DFT results

formula & functional & Hf–N distance in the transition state, breaking bond [angstrom] & magnitude of the imaginary vibrational wavenumber at the saddle point, slab kept rigid [cm-1] & Q_ads^TS (Bader, net) [e] & change in forward activation energy on including zero-point energy [eV] \\
\hline
the reaction Hf(NH2)I2* → HfI2* + NH2* on Hf/N-terminated HfN(100) & rev-vdW-DF2 & 3.16 & 208 & -0.80 & -0.02 \\